{"compound": "monoclinic GaInSb2Se2Te4", "space_group": "Pm, no. 6", "method": "r²SCAN+D3(BJ)", "length of lattice vector a [Å]": 7.167, "unit cell dimension b [Å]": 4.050, "unit-cell edge length c [Å]": 10.19, "D_calc [g cm⁻³]": 6.272, "mean nearest-neighbor separation [Å]": 2.786, "∠(a, c) of the conventional cell [degrees]": 101.0}
{"compound": "tetragonal PtS", "space_group": "P4_2/mmc, no. 131", "experiment": "a = 3.47, c = 6.11 Å (cooperite, tetragonal), density 10.254 g/cm³ (cooperite, X-ray)", "method": "r²SCAN", "length of lattice vector a [Å]": 3.496, "unit-cell edge length c [Å]": 6.111, "D_calc [g cm⁻³]": 10.10, "mean nearest-neighbor separation [Å]": 2.322, "mean Pt–neighbor distance (4 nearest neighbors) [Å]": 2.322}
{"compound": "tetragonal SnAg2MgS4", "space_group": "P-42m, no. 111", "method": "r²SCAN", "length of lattice vector a [Å]": 5.646, "unit-cell edge length c [Å]": 5.971, "D_calc [g cm⁻³]": 4.248, "mean nearest-neighbor separation [Å]": 2.458}
{"compound": "HP1-SiS2", "space_group": "P2_1/c, no. 14", "experiment": "SiS2 (orthorhombic, Ibam): density 2.04 g/cm³", "method": "HSE06+D3", "length of lattice vector a [Å]": 6.376, "unit cell dimension b [Å]": 7.896, "unit-cell edge length c [Å]": 5.856, "D_calc [g cm⁻³]": 2.138, "mean nearest-neighbor separation [Å]": 2.123, "∠(a, c) of the conventional cell [degrees]": 103.6}
{"compound": "Cu2ZrTe3", "space_group": "C2/m", "method": "r²SCAN", "length of lattice vector a [Å]": 20.55, "unit cell dimension b [Å]": 4.092, "unit-cell edge length c [Å]": 7.359, "D_calc [g cm⁻³]": 6.536, "mean nearest-neighbor separation [Å]": 2.619, "∠(a, c) of the conventional cell [degrees]": 99.18}
{"compound": "monoclinic Ag4AuCu", "space_group": "C2/m, no. 12", "method": "r²SCAN", "length of lattice vector a [Å]": 5.002, "unit cell dimension b [Å]": 8.522, "unit-cell edge length c [Å]": 4.973, "D_calc [g cm⁻³]": 11.65, "mean nearest-neighbor separation [Å]": 2.799, "∠(a, c) of the conventional cell [degrees]": 111.5}
{"compound": "orthorhombic Zn2Cd2MgS5", "space_group": "Imm2, no. 44", "system": "-1% (001) biaxial strain", "method": "HSE", "length of lattice vector a [Å]": 3.945, "unit cell dimension b [Å]": 3.946, "unit-cell edge length c [Å]": 28.83, "D_calc [g cm⁻³]": 3.996, "mean nearest-neighbor separation [Å]": 2.428, "shortest Cd–neighbor distance in the first coordination shell [Å]": 2.524}
{"compound": "rhombohedral YCsSeTe", "space_group": "R3m, no. 160", "method": "r²SCAN", "length of lattice vector a [Å]": 4.368, "unit-cell edge length c [Å]": 26.29, "D_calc [g cm⁻³]": 4.913, "mean nearest-neighbor separation [Å]": 3.163}